Q: What does r2SCAN+D3(BJ) give for GaBNAs (P-6m2) (+1% biaxial strain in the (0001) plane)?
A: The V/N is 16 A^3/atom.